Task: estimate the optB88-vdW//rev-vdW-DF2 result for CNC(CH₂)NC* → CH₂CNC* + CN* on CH-precovered Ru(0001) (7.9 CH/nm²) (slab area 1.02 × 10⁻¹⁴ cm² per cell) (remark: not checked against measurements; the layer rearranges into a lower form than its reference; the layer has a lower arrangement that the search missed).
Answer: reaction energy relative to isolated adsorbed species, without coadsorbate interactions 0.12 eV

Task: estimate the optB88-vdW//rev-vdW-DF2 result for the dissociation of adsorbed HCO into adsorbed CH and O on O-precovered Mo(110) (10.7 O atoms per nm²) (supercell area of 1.12 nm²) (remark: not checked against measurements; the layer has a lower arrangement that the search missed).
Answer: reaction energy relative to isolated adsorbed species, without coadsorbate interactions -1.35 eV